Computed values

We ran r2SCAN with HSE06 band edges on a H interstitial (Hᵢ) in calcium hydroxide chloride (Ca(OH)Cl) (space group P6₃mc) and found that its (+/-) thermodynamic transition level above the valence band edge is 4.04 eV and its (+/-) thermodynamic transition level below the conduction band edge is 2.85 eV.

When a (0001)-oriented surface of Sc-Pt-Ag-In compound Sc₄PtAg₂In (space group R3̄m) (Ag-terminated, with Sc beneath) is calculated with r²SCAN, the E_vac − E_F is 3.51 eV.